Calculated properties

* Cu$_3$TeSe (P4mm, No. 99), superlattice period 1 + 1: PET-OMat-S (machine-learned potential) ΔE$_f$ -0.1 eV per atom
* Hf$_2$S$_2$TeSe (P3m1, No. 156), superlattice period 4 + 4: PBE+D3(BJ) ΔE$_f$ -1.4 eV per atom
* tungsten ditelluride (WTe$_2$), 2D slab, parallel-stacked bilayer with Te in the hollow position: rev-vdW-DF2 (remark: doubtful) electron affinity χ 3.8 eV
* HfTiGe$_2$Si$_2$ (F222, No. 22), superlattice period 1 + 1: DFT (PBE) average distance between Hf and its 10 nearest neighbours 2.805 Å
* KNaLi$_2$Te$_2$ (Pmma, No. 51), superlattice period 1 + 1: DFT (LDA) directionally averaged hole effective mass (harmonic mean) 0.514 m_0
* indium monotelluride (InTe), 2D slab, bilayer, one layer rotated by 180°, Te directly above In: PBE+D3(BJ) unit-cell parameter a 4.293 Å, nearest-neighbor distance averaged over all atoms 2.815 Å, vertical distance between the top and bottom atoms 14.38 Å, center-to-center interlayer distance 8.788 Å
* PbGePAs (Cm, No. 8): DFT (PBE) (remark: doubtful: it includes the strain energy of another functional's geometry) ΔE$_f$ 0.1 eV per atom
* lead bromide (PbBr$_2$), 2D slab, parallel-stacked bilayer with Br directly above non-interfacial Br: r2SCAN+rVV10 IP 7.2 eV